First-principles data

r²SCAN gives SnScF7 in Imma, #74 (remark: the crystal is unstable) an energy cost of F2 loss of 5.34 eV per molecule.

r2SCAN+U gives AlMnF7 in Pmmn, #59 (remark: the crystal is unstable) an energy cost of F2 loss of 1.72 eV per molecule.